| Compound | Space group | System | Theory | Remark | Phonon heat conductivity at a temperature of 200 K [W/m-K] | Phonon heat conductivity at a temperature of 400 K [W/m-K] | Phonon heat conductivity at a temperature of 600 K [W/m-K] |
|---|---|---|---|---|---|---|---|
| α-Al2O3 | R-3c | Sb on Al's site, charge +2, no free-carrier scattering, 1e20 defects/cm³, averaged over directions | HSE06 (partly with r2SCAN force constants) + T-matrix and Boltzmann transport | the same calculation in r2SCAN missed its lab check on dopants that give free carriers; the defect's scattering is probably a little low | 44.2 | 20.5 | 14.1 |
| 4H-SiC | P6₃mc | silver substituting for silicon, polytype 4H, site Si(h), charge state 0, 3 unpaired e⁻, defect conc. 1E20/cm³, avg. over directions | PBEsol (partly with r2SCAN force constants) + T-matrix and Boltzmann transport | the same calculation in r2SCAN missed its lab check; leaves out scattering by the defect's spin or reorientation; from a small supercell, whose images affect the defect strongly | 221 | 117 | 83.2 |
| AlN | - | lead substituting for aluminum, direction-averaged, q = +1, n_def = 1e20 cm⁻³, carrier-phonon scattering not included | r2SCAN + T-matrix and Boltzmann transport | this method missed its lab check on dopants that give free carriers; the defect's scattering is probably a little low | 143 | 96.1 | 71.1 |
| c-BN | - | tin substituting for boron, defects of charge +1 at 1 × 10²⁰ cm⁻³, no scattering by free electrons or holes | PBEsol (partly with r2SCAN force constants) + T-matrix and Boltzmann transport | the same calculation in r2SCAN missed its lab check on dopants that give free carriers; the defect's scattering is probably a little low; from a small supercell, whose images affect the defect strongly | 381 | 295 | 258 |
| InAs | - | gallium substituting for indium, 1 × 10²⁰ neutral defects per cubic centimeter | HSE06 (partly with r2SCAN force constants) + T-matrix and Boltzmann transport | the same calculation in r2SCAN missed its lab check | 34.9 | 16.7 | 10.5 |
| diamond (C) | - | substitutional rhodium, defects of charge +1 at 1 × 10²⁰ cm⁻³, no scattering by free electrons or holes | HSE06 (partly with r2SCAN force constants) + T-matrix and Boltzmann transport | the same calculation in r2SCAN missed its lab check on dopants that give free carriers; from a small supercell, whose images affect the defect strongly | 804 | 553 | 487 |
| rhombohedral ZnInGaO₄ | R3m | tin substituting for zinc, ordered cell, q = +2, no phonon-electron scattering, n_def = 1e20 cm⁻³, isotropic average | PBEsol (partly with r2SCAN force constants) + T-matrix and Boltzmann transport | the same calculation in r2SCAN missed its lab check on dopants that give free carriers; the defect's scattering is probably a little low; the real, disordered material conducts heat much less well | 33.2 | 14.6 | 9.37 |
| zinc-blende AlP | - | antimony substituting for aluminum, 1 × 10²⁰ neutral defects per cubic centimeter | r2SCAN + T-matrix and Boltzmann transport | this method missed its lab check | 36.3 | 25.2 | 19.3 |